Calculated properties

According to rVV10, B3 magnesium sulphide has a longitudinal sound velocity vl (polycrystalline) of 6.426 km s⁻¹, a vt (polycrystal) of 3.137 km s⁻¹ and an elastic-constant Debye temperature TD of 369.0 K.

According to GGA-PBEsol, the Ta-Ti-Cu compound Ta2Ti2Cu3 in No. 156 has a longitudinal sound velocity vl (polycrystalline) of 5.037 km s⁻¹, a vt (polycrystal) of 2.623 km s⁻¹ and an elastic-constant Debye temperature TD of 359.2 K.

According to GGA-PBEsol, yttrium scandium silver sulfide (YSc2Ag3S6) in No. 157 has a longitudinal sound velocity vl (polycrystalline) of 4.779 km s⁻¹, a vt (polycrystal) of 2.250 km s⁻¹ and an elastic-constant Debye temperature TD of 274.5 K.

At the r²SCAN level, the Mo-Fe-Co compound MoFe2Co2 in No. 2 shows a longitudinal sound velocity vl (polycrystalline) of 5.994 km s⁻¹, a vt (polycrystal) of 3.169 km s⁻¹ and an elastic-constant Debye temperature TD of 457.5 K.

At the GGA-PBEsol level, CoPtCu2 in P4mm shows a longitudinal sound velocity vl (polycrystalline) of 4.938 km s⁻¹, a vt (polycrystal) of 2.553 km s⁻¹ and an elastic-constant Debye temperature TD of 370.1 K.

According to PET-OMat-S (machine-learned potential), Ti3Te in Pm-3n has a longitudinal sound velocity vl (polycrystalline) of 4.853 km s⁻¹, a vt (polycrystal) of 2.328 km s⁻¹ and an elastic-constant Debye temperature TD of 299.6 K.

According to GGA-PBEsol, beryllium cadmium selenide (BeCd3Se4) in No. 215 has a longitudinal sound velocity vl (polycrystalline) of 3.927 km s⁻¹, a vt (polycrystal) of 1.923 km s⁻¹ and an elastic-constant Debye temperature TD of 220.1 K.

According to rVV10, Na3TeH in Pm-3m has a longitudinal sound velocity vl (polycrystalline) of 4.031 km s⁻¹, a vt (polycrystal) of 2.447 km s⁻¹ and an elastic-constant Debye temperature TD of 290.3 K.

According to GGA-PBEsol, ordered CaTa1.5Nb0.5Ru3 in No. 107 has a longitudinal sound velocity vl (polycrystalline) of 4.885 km s⁻¹, a vt (polycrystal) of 2.719 km s⁻¹ and an elastic-constant Debye temperature TD of 352.0 K.

According to SevenNet-l3i5 (machine-learned potential), sodium rhodium fluoride (NaRhF6) in No. 225 has a longitudinal sound velocity vl (polycrystalline) of 3.361 km s⁻¹, a vt (polycrystal) of 1.577 km s⁻¹ and an elastic-constant Debye temperature TD of 201.3 K.

According to GGA-PBEsol, Ba3SrCa2Pd3Ag3 in No. 5 has a longitudinal sound velocity vl (polycrystalline) of 3.094 km s⁻¹, a vt (polycrystal) of 1.642 km s⁻¹ and an elastic-constant Debye temperature TD of 179.0 K.

At the SevenNet-0 (machine-learned potential) level, SnGe2C3Si2 in No. 1 shows a longitudinal sound velocity vl (polycrystalline) of 6.495 km s⁻¹, a vt (polycrystal) of 3.346 km s⁻¹ and an elastic-constant Debye temperature TD of 459.9 K.

According to GGA-PBEsol, Zr4NiPtGe2Si2 in No. 8 has a longitudinal sound velocity vl (polycrystalline) of 5.779 km s⁻¹, a vt (polycrystal) of 3.155 km s⁻¹ and an elastic-constant Debye temperature TD of 410.5 K.

According to r²SCAN, the Mn-Pt compound MnPt5 in No. 12 (remark: not the ground state) has a longitudinal sound velocity vl (polycrystalline) of 4.212 km s⁻¹, a vt (polycrystal) of 1.977 km s⁻¹ and an elastic-constant Debye temperature TD of 267.8 K.

At the GGA-PBEsol level, Mn2Fe2CoPd2Ni in No. 69 shows a longitudinal sound velocity vl (polycrystalline) of 5.042 km s⁻¹, a vt (polycrystal) of 2.555 km s⁻¹ and an elastic-constant Debye temperature TD of 367.8 K.

According to MACE-MPA-0+D3(BJ) (machine-learned potential), ordered Ga0.25In0.75Sb0.625P0.125As0.25 in No. 8 has a longitudinal sound velocity vl (polycrystalline) of 3.701 km s⁻¹, a vt (polycrystal) of 1.874 km s⁻¹ and an elastic-constant Debye temperature TD of 200.1 K.